PBEsol on r2SCAN geometries run on cubic CZr in Fm-3m, Au impurity, rich limits from the elemental reference phases or the onset of spontaneous vacancy formation, neglecting secondary compound phases (remark: the same calculation in r2SCAN missed its lab check; this route is in doubt) finished: equilibrium activation energy of diffusion by Zr vacancies, from its most stable site (Zr-rich) = 12.44 eV, equilibrium activation energy of diffusion by Zr vacancies, from its most stable site (C-rich) = 9.54 eV